First-principles data

Compound	System	Functional	Remark	Arrhenius activation energy of the reaction from the adsorbed state at 250 °C [eV]	log10 of the first-order pre-exponential factor for reaction of the adsorbed species in s⁻¹ at 250 °C	log k (base 10, k in s⁻¹) for the surface reaction from the adsorbed state at 250 °C	lg(k_rev/s⁻¹), T = 250 °C	log10 of the fraction of impinging molecules that react at 250 °C
methylated a-SiO2 (SiOCH model) with 2.8 Si-CH3 and 1.4 OH per nm²	reaction Ru(tmm)(CO)3 → Ru(tmm)(CO)2* + CO (Ru(tmm)(CO)3 = tricarbonyl(trimethylenemethane)ruthenium) at a full inhibitor layer of HCOOH (bound by HCOOH + OH* → CHO2* + H2O; 1.4 per nm²), less one molecule per cell,, in-plane cell area 1.45 nm², pressure of the gas 10 Pa	transition-state theory on r2SCAN+rVV10	not checked against measurements; an unconfirmed saddle; one patch of a glass that a learned potential made; the slab may have a lower form; with estimated vibrations	1.78	13.1	-4.0	9.7	-17.5